Simulation summary

## Ag2ClF in Cmce
r2SCAN meta-GGA results
E_form: -0.86 eV/atom

## SrPtCuAl5 in Imm2
r2SCAN meta-GGA results
E_form: -0.60 eV/atom

## Ca3Ag2Sn in P4/mmm
r2SCAN meta-GGA results
E_form: -0.43 eV/atom

## IrInGe in Pnma
r2SCAN meta-GGA results
E_form: -0.24 eV/atom

## F4 Na1 O1 V1 in P2₁/c, monoclinic
r2SCAN meta-GGA results
E_form: -3.00 eV/atom

## Sr2Zn4SnSi3 in P-4m2
r2SCAN meta-GGA results
E_form: -0.33 eV/atom

## Ga1 Ni1 Rh6 in C2/m, monoclinic
r2SCAN meta-GGA results
E_form: -0.16 eV/atom

## Co2 Ir1 W1 in Ama2, orthorhombic
r2SCAN meta-GGA results
E_form: -0.07 eV/atom

## C₁₈H₁₈BNO in P1̄, triclinic
r2SCAN+rVV10 results
E_form: -0.04 eV/atom

## Ca2 Ga4 Ni3 Rh1 in P4̄m2, tetragonal
r2SCAN meta-GGA results
E_form: -0.53 eV/atom

## silica (SiO₂) in C2/m, monoclinic
r2SCAN meta-GGA results
E_form: -3.00 eV/atom
experiment: SiO2 (phase not stated): formation enthalpy = -911 kJ/mol (298 K, crystalline)

## Y3Au2In3 in P-62m
r2SCAN meta-GGA results
E_form: -0.79 eV/atom

## C₃₆H₂₂F₁₀ in P1̄, triclinic
r2SCAN+rVV10 results
E_form: -0.26 eV/atom

## C22H22Ag2N8O6S2 in P-1
r2SCAN+rVV10 results
E_form: -0.21 eV/atom

## Ag4 F6 Ni1 in P4/mnc, tetragonal
r2SCAN+U results
E_form: -1.44 eV/atom

## Y2ScAl3 in P4/mmm
r2SCAN meta-GGA results
E_form: -0.45 eV/atom

## Pt3 Ru1 Si4 Y2 in P4̄m2, tetragonal
r2SCAN meta-GGA results
E_form: -1.16 eV/atom

## C₆H₁₉N₄O₇P in P2₁, monoclinic
r2SCAN+rVV10 results
E_form: -0.72 eV/atom

## Pd1 Sb1 U1 in P6₃/mmc, hexagonal
r2SCAN meta-GGA results
E_form: -0.74 eV/atom

## Sb1 Sc1 Sr1 in I4/mmm, tetragonal
r2SCAN+rVV10 results
E_form: -0.99 eV/atom

## Cu3 F12 Rb2 Rh1 in R3̄m, rhombohedral
r2SCAN meta-GGA results
E_form: -2.14 eV/atom

## Ac1 K1 Se3 Sn1 in P2₁/m, monoclinic
r2SCAN+rVV10 results
E_form: -1.48 eV/atom

## Al4 Ge2 La2 Pd1 in I4/mmm, tetragonal
r2SCAN meta-GGA results
E_form: -0.73 eV/atom

## Ce2 K3 Se6 U1 in C2/m, monoclinic
r2SCAN+rVV10 results
E_form: -1.90 eV/atom